Compound  Case  Theory  Remark  Log10 of the net rate per site in s⁻¹, ignoring competing reactions (150 °C)  Log10 of the net rate per site in s⁻¹, ignoring competing reactions (250 °C)  Log10 of the net rate per site in s⁻¹, ignoring competing reactions (350 °C)
a-HfO2 with an OH site density of 6.7 sites/nm²  reaction Hf(NEtMe)4 → HfC12H32N4(H)* (in which the surface's O-H bond parts, with what it took from the surface in brackets; Hf(NEtMe)4 = tetrakis(ethylmethylamido)hafnium) at a full inhibitor layer of (dimethylamino)trimethylsilane (bound by SiMe3(NMe2) + H* → SiC3H9* + C2H7N; 2.5 per nm²), less one molecule per cell,, at a gas pressure of 10 Pa, in a 1.19 nm² simulation cell  transition-state theory on optB88-vdW//r2SCAN+rVV10  not checked against measurements; a product has no bond to the surface, and might desorb; crowded by its periodic images; one patch of a glass that a learned potential made; the product can fall back, so it assumes a further step that takes 1 s; with estimated vibrations  -4.2  -6.0  -8.0